Calculated properties

Ca4Te3Se in Pm-3m, Bi substituting for Ca (next to 2 Se and 4 Te), 6.25% Bi; RPBE; largest spin moment on one atom 0.641 μB
WMoB4 in R3m, No. 160; LDA; density of states within about 0.4 eV of the Fermi level 0.281 states/eV per atom
K8SnSi3O12 in Pm, No. 6; HSE06@PBE; calculated band gap 4.76 eV
Pb2ZrTiO6 in Pmm2, No. 25, substitutional F impurity at the O site (next to 2 Ti), 1 in 24; PBEsol; lattice constant a 4.045 Å; lattice constant b 7.949 Å; lattice constant c 4.237 Å; mean distance from the doped site to its 2 nearest neighbours 2.208 Å; change in volume per atom 0.269 %